First-principles data

Task: estimate the r2SCAN result for an Au-for-Pd substitution in LiPdGa2 in No. 225 (1-in-8 replacement) (remark: doubtful: it includes the strain energy of another functional's geometry).
Answer: ΔE_sub 0.8 eV

Task: estimate the PET-OMat-S (machine-learned potential) result for Al substituting for Si in SiGe in Pmma (1 in 16).
Answer: ΔE_sub 0.3 eV

Q: What does PBEsol give for an Al-for-Zn substitution in zinc monoxide in No. 216 (1-in-16 replacement)?
A: The ΔE_sub is -3.1 eV.

Q: What does PET-OMAD-S+D3(BJ) (machine-learned potential) give for a Sn-for-In substitution (site 2 of 5) in ordered InP0.2As0.8 in No. 8 (1-in-15 replacement)?
A: The ΔE_sub is 0.3 eV.

Q: What does LDA give for a N-for-O substitution in α-PbO2-type germanium(IV) oxide in No. 60 (1-in-16 replacement) (remark: doubtful: it includes the strain energy of another functional's geometry)?
A: The ΔE_sub is 4.4 eV.

Task: estimate the PBE result for a Sn-for-Al substitution in Zr4CdAlC2 in No. 187 (-0.75% (0001) epitaxial strain, dopant fraction 1/4).
Answer: ΔE_sub -0.8 eV

Task: estimate the PBEsol result for Ge substituting for Ga (site 1 of 2) in GaAl3N4 in Cm (1 in 4).
Answer: ΔE_sub 2.8 eV

Task: estimate the r2SCAN result for a Si-for-Al substitution in Ga4Al2P5N in No. 5 (1-in-6 replacement).
Answer: ΔE_sub 1.9 eV

Q: What does PBE+D3(BJ) give for I substituting for Se (site 1 of 3) in Sn4S5Se3 in P1 (1 in 6)?
A: The ΔE_sub is -0.1 eV.

Q: What does PBE give for a Cd-for-Bi substitution (site 2 of 2) in Bi2FeAlO6 in No. 146 (1-in-6 replacement)?
A: The ΔE_sub is 1.1 eV.

Task: estimate the PBEsol result for a Ge-for-Ga substitution in ScInGa2O6 in No. 164 (1-in-6 replacement).
Answer: ΔE_sub 1.8 eV

Task: estimate the PBE result for Se substituting for N (site 5 of 6) in GaAl5N6 in P3m1 (1 in 24) (remark: doubtful: it includes the strain energy of another functional's geometry).
Answer: ΔE_sub 4.1 eV

Q: What does PBEsol give for a F-for-O substitution (site 4 of 5) in ordered W0.75Mo0.25O3 in No. 38 (1-in-24 replacement)?
A: The ΔE_sub is -1.2 eV.

Task: estimate the r2SCAN result for a Pb-for-Li substitution in ordered Na0.5Li0.5AgCl2 in No. 25 (1-in-4 replacement).
Answer: ΔE_sub 3.3 eV

Task: estimate the PET-OMat-S+D3(BJ) (machine-learned potential) result for a La-for-Ba substitution in BaSnS2 in No. 14 (1-in-8 replacement).
Answer: ΔE_sub -0.1 eV

Task: estimate the PW91 result for an Al-for-Si substitution (site 6 of 7) in ordered Ge0.3Si0.7 in No. 8 (1-in-21 replacement) (remark: doubtful: it includes the strain energy of another functional's geometry).
Answer: ΔE_sub 0.5 eV

Task: estimate the PBE result for S substituting for P (site 4 of 4) in Ga3P2Sb in P3m1 (1 in 12).
Answer: ΔE_sub 0.2 eV

Task: estimate the PET-MAD-S 1.6 (machine-learned potential) result for a P-for-Te substitution in CuBiOTe in No. 129 (1-in-8 replacement).
Answer: ΔE_sub 0.5 eV

Q: What does r2SCAN give for In substituting for Pt (4-fold site) in Pt2HgSe3 in P-3m1 (1 in 12)?
A: The ΔE_sub is 0.4 eV.

Q: What does SevenNet-l3i5 (machine-learned potential) give for a Bi-for-Hf substitution in ordered Hf0.5Zr0.5N in No. 164 (1-in-8 replacement)?
A: The ΔE_sub is 6.8 eV.

Q: What does PBE+D3(BJ) give for a Sb-for-Si substitution (site 2 of 2) in 4H-carborundum in No. 186 (1-in-16 replacement) (remark: doubtful: it includes the strain energy of another functional's geometry)?
A: The ΔE_sub is 5.5 eV.

Task: estimate the PBEsol+D3(BJ) result for a Cd-for-In substitution (site 2 of 2) in ordered In0.4Ga0.6As in No. 8 (1-in-6 replacement) (remark: doubtful: it includes the strain energy of another functional's geometry).
Answer: ΔE_sub 0.8 eV

Task: estimate the PBEsol result for a Sb-for-Ge substitution (site 2 of 2) in ordered Ge0.75Si0.25O2 in No. 5 (1-in-6 replacement).
Answer: ΔE_sub 2.4 eV

Task: estimate the PET-OMat-S (machine-learned potential) result for Al substituting for Si (next to 3 Ge, 2 Si and 5 W) in W3GeSi5 in Fmm2 (1 in 15).
Answer: ΔE_sub 0.1 eV

Task: estimate the PBE+D3(BJ) result for Bi substituting for Se (site 1 of 2) in γ-GaSe in R3m (under +2% of biaxial strain in the (0001) plane, 1 in 14).
Answer: ΔE_sub 1.9 eV

Task: estimate the SCAN result for a Ge-for-B substitution in calcite-type aluminium orthoborate in No. 167 (1-in-8 replacement) (remark: doubtful: it includes the strain energy of another functional's geometry).
Answer: ΔE_sub 6.5 eV

Q: What does revPBE+D3(BJ) give for Sn substituting for As (site 1 of 2) in Al5P3As2 in R3m (1 in 6) (remark: doubtful: it includes the strain energy of another functional's geometry)?
A: The ΔE_sub is 2.6 eV.

Task: estimate the PET-OMat-S (machine-learned potential) result for a Zn-for-Sn substitution in rock-salt tin monophosphide in No. 225 (1-in-16 replacement).
Answer: ΔE_sub 0.3 eV

Task: estimate the RPBE result for a Sr-for-Ba substitution (site 1 of 2) in Ba3HfTi2O9 in No. 25 (1-in-6 replacement) (remark: doubtful: it includes the strain energy of another functional's geometry).
Answer: ΔE_sub -0.1 eV

Q: What does PBE give for an In-for-Si substitution (6-fold site) in gamma-trisilicon tetranitride in No. 227 (1-in-12 replacement) (remark: doubtful)?
A: The ΔE_sub is 6.3 eV.

Task: estimate the PET-OMat-S (machine-learned potential) result for a Cl-for-Te substitution in zinc-blende cadmium(II) telluride in No. 216 (1-in-16 replacement).
Answer: ΔE_sub -0.4 eV

Q: What does PET-OMat-S (machine-learned potential) give for a Cu-for-Ni substitution in Co3NiSi8 in No. 221 (1-in-4 replacement)?
A: The ΔE_sub is 1.3 eV.